| Crystal | Symmetry | Theory | Result |
|---|---|---|---|
| La₂Au₃Sn₆ | I4mm, no. 107 | r²SCAN | density of states at the Fermi level 0.42 per eV per atom |
| Ba₂LaCrO₆ | C2/m, no. 12 | r2SCAN+U | average volume per atom 15.0 Å³/atom |